Relaxed structures from a DFT study of Sb on As's site at the Ga core of the perfect 60° dislocation in GaAs (F-43m)

They can include metastable forms and reference structures, such as a clean host or a free molecule. Learned potentials proposed many of the starting structures, and made any amorphous part.

The defect in the dipole's cell (As287Ga288Sb, charge -1, net moment 1 μB), relaxed in r2SCAN:
576
Lattice="18.9511 -19.7375 -0.8986 22.6495 19.7375 0.508 0 0 16.0337" pbc="T T T"
As 24.822 -0.435 -0.223
As 23.015 -3.71 0.012
Ga 18.336 -2.882 -0.001
Ga 25.323 -2.871 0.015
Ga 23.179 -6.173 0.14
As 16.1 -3.756 0.086
As 20.644 -16.857 0.207
Ga 23.024 -16.024 0.204
As 23.187 -13.558 0.235
As 25.605 -10.275 0.23
Ga 20.923 -9.454 0.223
As 20.871 -6.993 0.163
As 27.957 -6.921 0.204
Ga 16.266 -6.197 0.224
As 30.339 -3.439 0.181
Ga 16.119 -16.038 0.267
As 16.27 -13.583 0.329
Ga 25.552 -12.766 0.25
Ga 18.574 -12.743 0.266
As 18.619 -10.287 0.268
Ga 27.952 -9.439 0.268
Ga 30.302 -5.994 0.265
Ga 14.065 -9.482 0.389
As 14.01 -7.06 0.392
Ga 11.644 -3.023 0.417
As 11.139 -0.648 0.384
As 11.781 -10.288 0.517
Ga 32.886 -2.754 0.47
Ga 9.471 -6.373 0.624
As 40.439 -0.437 0.649
As 7.158 -7.052 0.729
As 9.469 -3.989 0.746
As 33.55 -0.339 0.748
Ga 35.943 0.44 0.673
As 36.458 2.867 0.844
Ga 5.17 -2.852 0.876
Ga 1.206 0.444 1.04
Ga 32.12 3.996 1.049
Ga 34.437 7.043 0.969
As 5.716 -0.438 1.071
Ga 8.139 0.331 1.067
As 8.824 2.744 1.137
As 32.119 6.381 1.084
As 29.883 3.146 1.222
As 11.314 5.999 1.25
Ga 29.81 10.275 1.172
Ga 11.358 3.448 1.265
Ga 13.65 6.919 1.327
Ga 27.566 7.062 1.282
As 13.655 9.438 1.274
As 27.519 9.488 1.279
Ga 16.003 10.256 1.349
Ga 25.325 13.598 1.343
Ga 25.463 3.732 1.439
As 18.404 6.144 1.41
As 25.314 6.18 1.37
Ga 20.709 6.977 1.41
As 20.666 9.438 1.379
Ga 22.97 10.278 1.358
As 16.067 12.739 1.35
As 23.026 12.736 1.381
Ga 18.422 13.553 1.391
As 18.619 16.019 1.441
As 25.503 16.048 1.418
As 14.444 -0.547 1.543
As 16.251 2.83 1.464
As 23.221 2.857 1.521
Ga 18.554 3.679 1.497
Ga 20.995 16.863 1.458
Ga 16.673 0.382 1.667
Ga 23.635 0.417 1.748
As 21.372 -0.441 1.756
As 28.284 -0.354 1.777
As 19.52 -3.718 2.025
Ga 21.796 -2.883 1.987
Ga 30.293 0.9 2.012
As 26.608 -3.655 2.063
Ga 14.931 -2.933 2.072
Ga 28.956 -2.763 2.116
Ga 19.536 -16.022 2.221
Ga 22.037 -12.734 2.24
As 22.091 -10.268 2.228
Ga 24.422 -9.452 2.224
As 17.418 -7.016 2.228
As 24.389 -6.977 2.16
Ga 19.696 -6.173 2.159
Ga 26.717 -6.133 2.185
As 17.202 -16.883 2.257
As 19.708 -13.564 2.262
Ga 15.173 -12.734 2.349
As 29.117 -10.319 2.292
Ga 17.478 -9.463 2.278
As 31.475 -6.891 2.303
As 15.195 -10.299 2.378
Ga 12.867 -6.268 2.415
Ga 33.857 -6.134 2.443
As 12.748 -3.855 2.401
Ga 10.633 -9.524 2.546
As 34.023 -3.652 2.484
As 10.61 -7.125 2.602
Ga 36.459 -2.868 2.557
As 37.004 -0.44 2.663
Ga 39.375 0.418 2.665
Ga 6.07 -6.203 2.755
Ga 8.46 -3.093 2.792
Ga 32.583 0.717 2.758
As 6.157 -3.771 2.855
Ga 35.447 3.782 2.871
As 2.282 -0.413 3.037
As 33.158 3.08 3.005
As 35.532 6.207 2.951
As 9.051 -0.727 3.094
Ga 4.657 0.439 3.072
As 5.206 2.866 3.104
Ga 7.654 3.621 3.136
Ga 30.983 7.12 3.118
As 7.759 6.112 3.161
Ga 10.138 6.89 3.233
As 30.957 9.522 3.16
As 12.667 2.703 3.308
Ga 28.789 3.868 3.301
As 28.716 6.291 3.276
Ga 12.487 10.317 3.256
Ga 26.384 10.321 3.283
As 26.419 12.754 3.329
Ga 13.147 0.232 3.426
Ga 14.988 3.632 3.425
As 14.877 6.117 3.356
As 21.879 6.156 3.419
Ga 17.207 6.956 3.401
Ga 24.159 7 3.374
As 17.181 9.431 3.361
As 24.109 9.453 3.354
Ga 19.508 10.258 3.381
As 19.572 12.724 3.393
Ga 21.9 13.562 3.393
Ga 24.433 16.893 3.437
As 19.766 2.853 3.525
As 26.604 2.906 3.457
Ga 22.042 3.699 3.504
As 22.099 16.021 3.451
As 17.894 -0.45 3.717
Ga 20.153 0.405 3.711
As 24.85 -0.427 3.793
Ga 27.089 0.493 3.762
As 23.018 -3.708 4.02
Ga 18.333 -2.884 4.006
Ga 25.326 -2.866 4.027
Ga 23.18 -6.171 4.149
As 16.098 -3.758 4.094
As 20.65 -16.857 4.215
Ga 23.027 -16.024 4.213
As 23.189 -13.557 4.244
As 25.606 -10.274 4.238
Ga 20.925 -9.453 4.231
As 20.873 -6.993 4.171
As 27.957 -6.919 4.214
Ga 16.263 -6.199 4.232
As 30.339 -3.436 4.192
Ga 16.118 -16.04 4.276
As 16.273 -13.584 4.337
Ga 25.553 -12.765 4.259
Ga 18.576 -12.743 4.275
As 18.621 -10.287 4.276
Ga 27.953 -9.437 4.278
Ga 30.301 -5.986 4.276
Ga 14.061 -9.487 4.397
As 14.007 -7.064 4.4
Ga 11.645 -3.019 4.426
As 11.14 -0.645 4.393
As 11.777 -10.297 4.526
Ga 32.887 -2.753 4.481
Ga 9.471 -6.367 4.632
As 7.156 -7.037 4.737
As 40.458 -0.441 4.655
As 33.544 -0.342 4.683
Ga 35.946 0.434 4.676
As 9.47 -3.985 4.754
Ga 5.168 -2.853 4.885
As 36.458 2.865 4.85
Ga 1.217 0.443 5.048
Ga 34.428 7.031 4.979
As 5.713 -0.438 5.08
Ga 8.137 0.331 5.075
As 8.823 2.744 5.146
Ga 32.103 3.939 5.054
As 32.117 6.338 5.088
Ga 29.804 10.294 5.18
As 29.905 3.02 5.295
Ga 11.357 3.449 5.273
As 11.314 6 5.258
Ga 13.651 6.92 5.335
Ga 27.54 7.109 5.259
As 13.656 9.441 5.282
As 27.507 9.523 5.271
As 18.406 6.144 5.419
As 25.307 6.181 5.373
Ga 20.712 6.977 5.419
As 20.668 9.44 5.387
Ga 16.003 10.261 5.354
Ga 22.972 10.279 5.365
As 16.067 12.746 5.352
As 23.025 12.737 5.389
Ga 18.426 13.549 5.399
Ga 25.327 13.594 5.353
As 25.501 16.046 5.428
As 16.253 2.831 5.472
As 23.207 2.859 5.524
Ga 18.557 3.679 5.504
Ga 25.45 3.729 5.456
As 18.632 16.012 5.453
Ga 21.004 16.861 5.467
As 14.446 -0.546 5.553
Ga 16.675 0.382 5.677
Ga 23.607 0.417 5.736
As 21.353 -0.446 5.752
As 28.31 -0.347 5.819
As 19.516 -3.72 6.032
Ga 21.792 -2.885 5.992
As 26.605 -3.656 6.072
Ga 14.932 -2.931 6.081
Ga 28.949 -2.751 6.124
Ga 19.538 -16.023 6.228
Ga 22.037 -12.734 6.249
As 22.09 -10.27 6.237
Ga 24.421 -9.453 6.232
As 17.417 -7.017 6.236
As 24.386 -6.979 6.169
Ga 19.695 -6.174 6.167
Ga 26.713 -6.132 6.194
As 17.206 -16.883 6.264
As 19.708 -13.564 6.271
As 29.117 -10.318 6.301
Ga 17.479 -9.463 6.285
As 31.475 -6.888 6.312
Ga 15.175 -12.734 6.356
As 15.195 -10.298 6.385
Ga 12.868 -6.265 6.422
Ga 33.858 -6.136 6.448
As 12.75 -3.853 6.409
As 34.032 -3.658 6.485
Ga 30.263 0.867 6.52
Ga 10.633 -9.518 6.55
As 10.611 -7.119 6.608
Ga 36.466 -2.869 6.562
As 37.029 -0.444 6.657
Ga 39.389 0.417 6.664
Ga 32.684 0.687 6.733
Ga 6.069 -6.202 6.768
Ga 8.46 -3.093 6.801
As 6.157 -3.771 6.865
Ga 35.452 3.781 6.88
As 33.167 3.075 7.017
As 35.536 6.207 6.958
As 9.05 -0.727 7.102
As 2.28 -0.412 7.051
Ga 4.655 0.438 7.083
As 5.207 2.866 7.114
Ga 7.654 3.621 7.145
Ga 30.973 7.132 7.1
Ga 28.744 3.984 7.209
As 7.759 6.113 7.169
As 28.68 6.378 7.249
Ga 10.139 6.89 7.241
As 30.957 9.533 7.157
As 12.668 2.703 7.316
Ga 12.487 10.32 7.265
Ga 26.387 10.314 7.3
As 26.42 12.75 7.342
Ga 13.147 0.232 7.435
As 26.609 2.894 7.449
Ga 14.989 3.632 7.433
As 14.878 6.117 7.363
As 21.882 6.156 7.429
Ga 17.208 6.957 7.408
Ga 24.161 7.004 7.38
As 17.181 9.433 7.367
As 24.109 9.455 7.363
Ga 19.508 10.259 7.391
As 19.571 12.725 7.404
Ga 21.899 13.563 7.403
Ga 24.432 16.893 7.448
As 19.765 2.853 7.535
Ga 22.04 3.697 7.514
As 22.097 16.022 7.466
As 17.899 -0.448 7.729
Ga 20.161 0.406 7.723
Ga 27 0.439 7.734
As 24.769 -0.441 7.786
As 23.007 -3.716 8.027
Ga 18.336 -2.882 8.015
Ga 25.31 -2.869 8.027
As 16.1 -3.756 8.103
As 20.647 -16.858 8.226
Ga 23.025 -16.025 8.223
As 25.606 -10.274 8.246
Ga 20.922 -9.456 8.239
As 20.868 -6.997 8.179
As 27.959 -6.917 8.22
Ga 16.266 -6.195 8.241
Ga 23.174 -6.176 8.156
As 30.352 -3.422 8.191
Ga 16.124 -16.038 8.285
As 16.274 -13.584 8.344
As 23.189 -13.558 8.252
Ga 25.553 -12.765 8.268
Ga 18.575 -12.743 8.283
As 18.619 -10.288 8.284
Ga 27.953 -9.435 8.286
Ga 30.303 -5.977 8.285
Ga 14.066 -9.478 8.405
As 14.011 -7.057 8.408
Ga 11.644 -3.02 8.434
As 11.14 -0.645 8.401
As 11.783 -10.28 8.531
Ga 32.921 -2.743 8.483
Ga 9.471 -6.369 8.641
As 7.158 -7.045 8.747
As 33.651 -0.359 8.668
As 40.443 -0.437 8.672
Ga 36.002 0.422 8.682
As 9.47 -3.986 8.762
Ga 5.169 -2.853 8.895
As 36.472 2.859 8.853
Ga 32.102 4.012 9.032
Ga 34.437 7.052 8.98
As 5.713 -0.438 9.09
Ga 8.137 0.331 9.084
Ga 1.208 0.442 9.062
As 32.119 6.396 9.078
As 8.823 2.743 9.155
As 29.83 3.268 9.22
Ga 29.808 10.285 9.19
Ga 30.266 0.899 9.269
Ga 11.358 3.448 9.281
As 11.314 5.999 9.266
Ga 13.651 6.918 9.343
Ga 27.549 7.094 9.29
As 13.656 9.438 9.289
As 27.512 9.513 9.294
Ga 25.453 3.734 9.43
As 18.405 6.145 9.428
As 25.308 6.184 9.383
Ga 20.712 6.977 9.427
As 20.668 9.439 9.396
Ga 16.004 10.258 9.361
Ga 22.972 10.278 9.375
As 16.066 12.741 9.358
As 23.025 12.736 9.399
Ga 18.422 13.553 9.411
Ga 25.327 13.594 9.362
As 25.502 16.046 9.438
As 16.252 2.831 9.482
As 23.211 2.859 9.534
Ga 18.556 3.68 9.514
As 18.619 16.019 9.472
Ga 20.995 16.864 9.48
As 14.446 -0.546 9.561
Ga 16.675 0.382 9.685
As 21.356 -0.444 9.775
As 28.259 -0.328 9.77
Ga 23.612 0.417 9.763
As 19.517 -3.72 10.042
Ga 21.793 -2.884 10.002
As 26.599 -3.652 10.072
Ga 14.932 -2.932 10.089
Ga 28.933 -2.728 10.094
Ga 19.536 -16.023 10.239
As 22.09 -10.27 10.245
Ga 24.42 -9.453 10.24
As 17.417 -7.018 10.245
As 24.385 -6.979 10.175
Ga 19.695 -6.175 10.176
Ga 26.711 -6.131 10.197
As 17.203 -16.883 10.277
As 19.707 -13.564 10.279
Ga 22.036 -12.735 10.257
As 29.115 -10.323 10.308
Ga 17.477 -9.465 10.293
As 31.473 -6.898 10.317
Ga 15.167 -12.739 10.361
As 15.193 -10.301 10.392
Ga 12.868 -6.266 10.431
As 12.749 -3.853 10.418
Ga 33.856 -6.143 10.454
As 34.01 -3.671 10.508
Ga 32.373 0.735 10.462
Ga 10.634 -9.521 10.56
As 10.611 -7.122 10.618
Ga 36.445 -2.867 10.586
As 37.008 -0.438 10.702
Ga 39.375 0.416 10.692
Ga 6.071 -6.204 10.776
Ga 8.461 -3.094 10.809
As 6.158 -3.772 10.873
Ga 35.418 3.769 10.86
As 33.129 3.047 10.963
As 35.525 6.198 10.956
As 9.052 -0.727 11.111
As 2.279 -0.414 11.061
Ga 4.654 0.438 11.092
As 5.205 2.865 11.123
Ga 30.983 7.121 11.119
Ga 7.653 3.619 11.153
As 7.758 6.111 11.178
Ga 10.137 6.888 11.249
As 30.959 9.524 11.173
As 12.668 2.702 11.325
Ga 28.737 3.93 11.267
As 28.698 6.339 11.286
Ga 12.485 10.314 11.27
Ga 26.386 10.318 11.312
Ga 13.148 0.232 11.444
Ga 14.989 3.632 11.442
As 14.878 6.118 11.372
As 21.88 6.156 11.439
Ga 17.208 6.959 11.417
Ga 24.16 7.002 11.39
As 17.18 9.434 11.378
As 24.11 9.454 11.373
Ga 19.508 10.258 11.4
As 19.57 12.724 11.413
As 26.42 12.752 11.352
Ga 21.899 13.562 11.413
As 19.767 2.853 11.544
As 26.582 2.922 11.462
Ga 22.042 3.7 11.521
As 22.098 16.021 11.473
Ga 24.432 16.891 11.457
As 17.895 -0.45 11.74
Ga 20.154 0.406 11.736
Ga 27.074 0.512 11.724
As 24.841 -0.421 11.802
As 23.017 -3.706 12.036
Ga 18.334 -2.884 12.024
Ga 25.323 -2.859 12.034
As 16.098 -3.758 12.112
As 20.646 -16.858 12.235
Ga 23.024 -16.026 12.231
Ga 20.925 -9.452 12.247
As 20.873 -6.992 12.188
As 27.942 -6.938 12.227
Ga 16.264 -6.199 12.249
Ga 23.18 -6.169 12.164
As 30.289 -3.485 12.188
Ga 16.115 -16.029 12.289
As 23.186 -13.56 12.261
Ga 25.549 -12.77 12.276
Ga 18.575 -12.74 12.29
As 18.621 -10.285 12.293
As 25.6 -10.281 12.255
Ga 27.945 -9.449 12.293
Ga 30.278 -6.018 12.287
As 16.271 -13.577 12.352
Ga 14.062 -9.486 12.412
As 14.008 -7.063 12.417
Ga 11.645 -3.02 12.443
As 11.14 -0.645 12.411
As 11.779 -10.296 12.539
Ga 32.792 -2.848 12.493
Ga 9.472 -6.369 12.65
As 40.446 -0.44 12.686
Sb 33.322 -0.267 12.67
Ga 35.922 0.483 12.688
As 7.158 -7.044 12.756
As 9.47 -3.986 12.771
Ga 5.17 -2.855 12.903
As 36.449 2.894 12.855
Ga 32.132 3.943 13.019
Ga 34.434 7.033 12.985
As 5.714 -0.439 13.098
Ga 8.138 0.33 13.092
Ga 1.209 0.443 13.072
As 32.124 6.341 13.089
As 8.823 2.743 13.163
As 29.893 3.118 13.227
Ga 29.809 10.286 13.199
Ga 11.357 3.448 13.29
As 11.313 5.999 13.275
Ga 27.55 7.099 13.299
As 13.655 9.439 13.298
As 27.513 9.516 13.304
As 18.406 6.145 13.437
As 25.31 6.188 13.396
Ga 13.65 6.919 13.352
Ga 20.712 6.976 13.438
As 20.668 9.439 13.406
Ga 16.002 10.262 13.372
Ga 22.973 10.277 13.384
As 16.062 12.746 13.372
As 23.026 12.735 13.408
Ga 18.421 13.549 13.419
Ga 25.328 13.591 13.374
As 25.503 16.043 13.447
As 16.253 2.831 13.491
As 23.207 2.859 13.546
Ga 18.558 3.68 13.523
Ga 25.443 3.739 13.462
As 18.625 16.012 13.476
Ga 20.998 16.862 13.487
As 14.445 -0.547 13.571
Ga 16.675 0.382 13.696
As 21.365 -0.443 13.778
As 28.278 -0.367 13.793
Ga 23.624 0.418 13.758
As 19.519 -3.718 14.05
Ga 21.796 -2.883 14.011
As 26.601 -3.659 14.085
Ga 14.932 -2.933 14.098
Ga 28.95 -2.778 14.139
Ga 19.53 -16.024 14.245
Ga 24.419 -9.454 14.249
As 24.385 -6.979 14.185
Ga 19.696 -6.173 14.184
Ga 26.712 -6.138 14.209
Ga 30.225 0.932 14.201
As 17.193 -16.883 14.279
As 19.704 -13.565 14.287
Ga 22.034 -12.735 14.266
As 22.089 -10.27 14.254
As 29.115 -10.323 14.317
Ga 17.479 -9.462 14.302
As 17.418 -7.016 14.254
As 31.472 -6.897 14.325
Ga 15.172 -12.732 14.373
As 15.195 -10.297 14.403
Ga 12.868 -6.269 14.439
As 12.749 -3.856 14.426
Ga 33.856 -6.143 14.478
As 34.007 -3.668 14.505
Ga 10.635 -9.525 14.568
As 10.611 -7.126 14.626
Ga 36.443 -2.865 14.575
As 36.973 -0.43 14.678
Ga 39.355 0.417 14.689
Ga 6.071 -6.206 14.785
Ga 8.46 -3.095 14.818
As 6.158 -3.774 14.882
Ga 35.452 3.786 14.898
Ga 32.5 0.795 14.956
As 33.15 3.128 15.038
As 35.531 6.211 14.974
As 9.051 -0.728 15.119
As 2.282 -0.413 15.068
Ga 4.656 0.439 15.1
As 5.206 2.866 15.131
Ga 30.992 7.108 15.121
Ga 7.653 3.62 15.162
Ga 28.767 3.921 15.245
As 7.758 6.111 15.186
As 30.961 9.513 15.176
As 12.667 2.702 15.333
As 28.707 6.327 15.281
Ga 10.138 6.888 15.258
Ga 12.485 10.314 15.282
Ga 26.39 10.309 15.327
Ga 14.987 3.632 15.45
As 14.877 6.117 15.38
As 21.883 6.155 15.449
Ga 17.206 6.958 15.425
Ga 24.162 7.003 15.403
As 17.179 9.433 15.386
As 24.11 9.454 15.383
Ga 19.507 10.257 15.408
As 19.57 12.723 15.42
As 26.422 12.745 15.363
Ga 21.898 13.561 15.42
Ga 13.145 0.231 15.452
As 26.605 2.909 15.468
Ga 22.044 3.697 15.535
As 22.099 16.02 15.481
Ga 24.432 16.894 15.464
As 19.768 2.853 15.555
As 17.902 -0.448 15.747
Ga 20.165 0.406 15.744
Ga 27.047 0.484 15.75
